DFT results

We ran DFT-PBEsol on rhombohedral NiCo₃Si₄ (R3, #146) and found that its formation energy is -0.7 eV per atom.
When rhombohedral YAlN₂ (R3̄m, #166) is calculated with DFT-PBEsol, the formation energy is -1.4 eV per atom.